zinc-blende CdTe (F-43m), point defect V_Cd, overall spin moment 1 μB when the defect charge is -1, 0 μB when it is -2 | HSE06 + one-dimensional multiphonon theory (remark: one charge is never the lowest (negative U); from an extrapolated curve; such values missed their lab check badly, and real capture can be far faster) | hole trapping cross-section at 150 K, direct multiphonon mechanism, trap charge -2 before capture: 9.2e-15 cm²